Calculations on BaCFLiO₃ (space group P-6, hexagonal) with r²SCAN, for one domain at 0 K yield a magnitude of d33 along [001] of 0.0 pC/N. With r²SCAN, for one domain at 0 K, we obtain for CeHf₂O₆ (space group Pca2₁, orthorhombic) a magnitude of d33 along [001] of 5.4 pC/N. With r²SCAN, for one domain at 0 K, we obtain for BaF₆Te (space group Fdd2, orthorhombic) a magnitude of d33 along [001] of 18.3 pC/N. With r²SCAN+rVV10, for one domain at 0 K, we obtain for AgAsCl₆Na₂ (space group R3, rhombohedral) a magnitude of d33 along [001] of 4.1 pC/N.